Calculated properties

antifluorite Na2S (Fm-3m), +1.5% biaxial strain in the (110) plane | DFT-PBEsol | Voigt–Reuss–Hill shear modulus 17.84 GPa | E_Hill 43.91 GPa | strain energy 1.595 meV per atom | average in-plane stress (tensile positive) 0.853 GPa | Poisson's ratio (Hill) 0.231
AlGaN2 (R-3m) | DFT-PBEsol | Voigt–Reuss–Hill shear modulus 177.5 GPa | E_Hill 429.9 GPa | elastic modulus C11 544.5 GPa | elastic modulus C12 122.8 GPa | elastic modulus C13 77.45 GPa
Sc3BPb (Pm-3m) | DFT-PBEsol | Voigt–Reuss–Hill shear modulus 70.43 GPa | E_Hill 165.5 GPa | elastic modulus C11 199.2 GPa | elastic modulus C12 27.74 GPa | elastic modulus C44 61.75 GPa | Poisson's ratio (Hill) 0.175
chalcopyrite LiGaTe2 (I-42d) | PET-OMAD-S (machine-learned potential) | Voigt–Reuss–Hill shear modulus 11.51 GPa | E_Hill 30.36 GPa | elastic modulus C11 36.96 GPa | elastic modulus C12 19.08 GPa | elastic modulus C13 25.19 GPa | elastic modulus C33 40.11 GPa